First-principles data

## the reaction cyclo[C(CH2)CHCHCHCH]* + O* → cyclo[C(CH)CHCHCHCH]* + OH* on Rh(111)
rev-vdW-DF2 results
remark: not checked against measurements
surface reaction energy ΔE, each adsorbate in its own cell: 0.76 eV

## vacancy-compensated Mg-doped HfO2 (monoclinic, P21/c) with 3.12% Mg on cation sites and 1.56% vacancies on O sites, Hf31MgO63 SQS supercell, one configuration, matched to the polar phase's (001) plane at +3% biaxial strain, own lowest-energy orientation
r2SCAN+rVV10 results
volume/cation: 34.77 Å3
average in-plane stress (positive = tensile, negative = compressive): 4.0 GPa

## the gas-phase dissociation ZrCl(NH2)2⁻ → ZrCl(NH2) + NH2⁻
ωB97M-V//ωB97X-D3(BJ) results
remark: not checked against measurements; a ground state's spin is unsure
reaction energy for dissociation at 0 K: 4.39 eV

## methylated amorphous SiO2 (a model of SiOCH), with 2.8 Si-CH3 and 1.4 OH per nm², carrying the product of O-H* + Ru(C6H6)(chd) → O-Ru(C6H6)(chd·H)*, reaction Ru(C6H6)(chd·H)* + H2 → Ru(chd·H)(H2)* + C6H6 (with further changes of bonds), 1.45 nm² periodic slab, gas held at 10 Pa
transition-state theory on ωB97M-V//r2SCAN+rVV10 results
remark: not checked against measurements; a lower path may exist; one patch of a glass that a learned potential made; other bonds change too; the slab may have a lower form
base-10 logarithm of the per-site net rate in s⁻¹ at 150 °C, assuming no competing reactions: -9.3
base-10 logarithm of the per-site net rate in s⁻¹ at 250 °C, assuming no competing reactions: -6.6
base-10 logarithm of the per-site net rate in s⁻¹ at 350 °C, assuming no competing reactions: -4.9
base-10 logarithm of the per-site net rate in s⁻¹ at 450 °C, assuming no competing reactions: -3.6

## the gas-phase reaction Al(N(CH3)2)2Cl → AlH(N(CH3)2)Cl + CH3NCH2
r2SCAN-D4//PBE0-D3(BJ) results
remark: the same calculation in ωB97M-V missed its lab check on main-group barriers; the saddle lies below the separated products
enthalpy of activation at 298 K for a single step: 159.5 kJ/mol

## Si(100)-(2×1), with one F on each dimer atom, N atom (in N2, which has no bond to the surface; bonded to N; one of 2 alike) of reacted N2O (split into N2 (with no bond to the surface) and O (on Si)), coverage 0.85 per nm²
r2SCAN on r2SCAN+rVV10 geometries results
remark: other products may be lower; less sure, as electrons probably drifted into a level that the hole pulls down
net Bader charge of the core-ionized nitrogen atom, core-hole charge included: -0.44 e
core-hole-induced increase in the adsorbate's Bader electron count (overestimates CT): 0.25

## ordered Ge0.25Si0.75 [P-4m2, no. 115], Na atom occupying a Ge lattice site, ordered phase of the alloy
HSE06 results
remark: a further charge may be stable; this method missed its lab check
upper limit of the stable charge-state range: 1 e

## Ti(CH3CH(CH3)O)2(NH3) adsorbed on N/Ti-terminated TiN(100)
rev-vdW-DF2 results
net charge of the adsorbed species by Bader analysis: 0.03 e
work function change upon adsorption at one adsorbate per 1.34 nm²: -0.82 eV
maximum harmonic vibrational wavenumber of the adsorbate: 3444 cm-1

## clean (110) facet of W, reaction HfCl4 → HfCl3* + Cl* at a full inhibitor layer of (dimethylamino)trimethylsilane (bound by SiMe3(NMe2) → SiC5H14N* + ½ H2; 2.0 per nm²), 1.48 nm² periodic slab, gas held at 10 Pa
transition-state theory on rev-vdW-DF2//r2SCAN+rVV10 results
remark: not checked against measurements; from a constrained structure, not a true saddle; the inhibitors move aside, over an unknown barrier; the rate leaves out the wait in a deeper state, so may be far too fast; the top may be a constrained point on the way into the layer; with estimated vibrations
log10 of the rate constant from the adsorbed state in s⁻¹ at 250 °C: 7.4

## PdAsSe [P213, no. 198], r2SCAN-relaxed structure
HSE06 + Boltzmann transport with a constant mean free path results
remark: not checked against measurements
three-axis-averaged transverse orbital Δρ/ρ(0) at Bℓ = 100 T nm (ℓ the mean free path): 1.8 %
three-axis-averaged transverse orbital Δρ/ρ(0) at Bℓ = 1000 T nm (ℓ the mean free path): 53 %
orbital Δρ∥/ρ0 averaged over three axes at Bℓ = 100 T·nm: 0.62 %
orbital Δρ∥/ρ0 averaged over three axes at Bℓ = 1000 T·nm: 15 %

## a-InGaZnO (In:Ga:Zn = 3:2:1), H atom (neighbours Zn at 1.74 Å (which has 3 O), Ga at 1.76 Å (4 O); nearest O at 2.54 and 2.63 Å) at an O vacancy holding one H (charge 0; as H on metal; the missing O was bonded to 1 In, 1 Ga and 1 Zn; nearest metals Ga at 1.9 Å, In at 2.0 Å, Zn at 2.3 Å, In at 2.8 Å and Ga at 3.0 Å)
HSE06 on r2SCAN geometries results
remark: a learned potential made the glass; it may ionize in a larger cell; this form is never the stable one in HSE06
s contribution to the local spin moment in the PAW sphere: 0.011 electrons

## Ru(C2H5)Cp(CO) adsorbed on Ru(10-11)
rev-vdW-DF2 results
remark: a bond is so stretched that an adsorbate may be little more than its pieces
net charge of the adsorbed species by Bader analysis: -0.79 e
work function change upon adsorption at one adsorbate per 1.59 nm²: -0.61 eV
maximum harmonic vibrational wavenumber of the adsorbate: 3107 cm-1

## a-InGaZnO4 obtained at a quenching rate of 270 K ps⁻¹, In atom (bonded to 6 O; 3.57 Å from the defect) at interstitial H (charge -1; as H on metal; nearest metals Zn at 1.7 Å, In at 1.8 Å, Ga at 3.0 Å, Zn at 3.0 Å and Ga at 3.5 Å)
r²SCAN results
remark: such values missed their lab check, which had only other elements; a learned potential made the glass; usually not the lowest form at this charge
C_Q(¹¹⁵In): 228 MHz
EFG asymmetry parameter η: 0.52

## free-standing θ-Al2O3(001) slab (C2/m) with 4 cation layers, Miller indices referred to a 11.8 × 2.9 × 5.6 Å cell, clean surface
r2SCAN+rVV10 results
remark: not checked against measurements; it may have no barrier to the lower form; only metastable
surface energy γ (mean of both faces): 2.74 J m⁻²
energy relative to the bulk α (corundum, R-3c) phase: 806.6 meV per cation
ΔE above the lowest-energy configuration found for the same film: 230 meV per cation
size of the vacuum-level shift from one face to the other: 0.00 eV

## gas-phase insertion pathway from MoOCl3 + SiH2 to MoO(SiH2Cl)Cl2
PBE0-D3(BJ)//ωB97X-D3(BJ) results
remark: the same calculation in ωB97M-V missed its lab check on transition metals' reaction enthalpies
ΔH of reaction at 298 K: -271.5 kJ/mol

## gas-phase reaction RhCp(CO)(thf) → RhCp(CO) + THF, thf: tetrahydrofuran
CCSD(T)//PBE0-D3(BJ) results
remark: not checked against measurements; a ground state's spin is unsure
BDE_298: 104.0 kJ/mol

## the reaction Mo(CH3NCH2)(N(CH3)2)3* → Mo(N(CH3)2)3* + CH3NCH2* on Mo/N-terminated β-Mo2N(001)
RPBE//rev-vdW-DF2 results
energy barrier for the surface reaction from the adsorbed initial state: 0.41 eV

## a-InGaZnO (In:Ga:Zn = 1:3:2), O atom (bonded to 2 Ga and 1 Zn at 1.82 to 2.05 Å), defect-free quenched configuration #1
LAK on r2SCAN geometries results
remark: such values missed their lab check; a learned potential made the glass
¹⁷O QCC (C_Q): 4.91 MHz

## CoSi2(111) without adsorbates, its outer trilayer consisting of one Co plane between two Si planes, C atom (bonded to 3 C and N; C-C 1.52 to 1.53 Å, C-N 1.55 Å) of intact adsorbed SiH2(NHtBu)2, adsorbate coverage of 0.91 per nm²
RPBE ΔSCF on r2SCAN+rVV10 geometries results
remark: not checked against measurements; at best metastable, as a reacted form is lower
core-level C 1s binding-energy shift (relative to C bonded to N and 3 C in gaseous SiH2(NHtBu)2, after adding the adsorbate-free surface's work function): 0.02 eV

## otherwise H-covered Ge(001)-2×1, with its top layer of Si, band of the twist of SiH2 bonded to two Ge (one mode per cell) at the reacting site before the step Cl* + H* → HCl(g) (with both atoms from the first of two neighbouring top atoms that aren't dimerised (SiH-Cl and SiH-H); each site atom also has an outer H), simulation cell of 2.6 nm²
PBEsol results
remark: not checked against measurements; rough, from few k-points
per-cell infrared absorption intensity summed over x and y in the surface plane: 40 km/mol

## diffusion of C along the coincidence interface between Rh(111) and Ti-terminated TiN(111), 16:13 coincidence cell, rotation angle 13.9°, TiN strained by -0.4% and -0.4%
RPBE results
remark: the same calculation in r2SCAN missed its lab check; an idealized interface; metastable, as the host can rebuild around the defect
segregation energy relative to the most stable site in bulk Rh (negative = favourable): -0.70 eV

## uncovered (110) face of molybdenum, S atom (bonded to H and C, and to 2 Mo of the surface) of intact adsorbed HexSH, adsorbate coverage of 0.89 per nm²
r2SCAN on r2SCAN+rVV10 geometries results
remark: at best metastable, as a reacted form is lower
ground-state Bader charge of S: -0.25 e
net Bader charge of the core-ionized sulfur atom, core-hole charge included: -0.39 e
core-hole-induced increase in the adsorbate's Bader electron count (overestimates CT): 0.78

## gas-phase reaction of Ru(CH2CHCH2)2 with SiH2Cl2 giving the oxidative-addition product RuH(CH2CHCH2)2(SiHCl2)
ωB97M-V//ωB97X-D3(BJ) results
remark: this method missed its lab check on transition metals' reaction enthalpies
ΔH of reaction at 298 K: -184.6 kJ/mol
ΔG of reaction at 100 °C and 1 bar: -115.8 kJ/mol
ΔG of reaction at 200 °C and 1 bar: -97.0 kJ/mol
ΔG of reaction at 300 °C and 1 bar: -78.4 kJ/mol
ΔG of reaction at 400 °C and 1 bar: -59.8 kJ/mol

## cleavage of the Al–N bond by HF in water for the Al(OH)2(H2O)-NHAl(OH)2(H2O) cluster model of AlN, extra explicit waters: 3, etchant: 1 M, path: new group binds to the metal first
PBE0-D3(BJ)/SMD//B3LYP-D4 results
remark: this method missed its lab check; includes the metal's uptake of water; the metal may hold too few waters; forms with a further bridge, which can be much lower, were left out
ΔG(separated reactants → reactant complex) at 25 °C: -10.3 kJ/mol
activation free energy ΔG‡ from the isolated reactants to TS1 at 25 °C (H transfer with formation of the Al-F bond): 7.0 kJ/mol
Gibbs free energy of the intermediate (bond intact, new non-water ligand on the metal) relative to the separated reactants at 25 °C: -49.4 kJ/mol
Gibbs energy of the Al–N cleavage transition state (TS2) at 25 °C measured from the reactants at infinite separation: 2.8 kJ/mol
ΔG of the product complex vs. separated reactants (25 °C): -81.4 kJ/mol